First-principles data

Q: What does HSEsol+SOC give for the (010) surface of HfW3C4 in C2/m (4.7 Å film)?
A: The work function φ is 4.53 eV.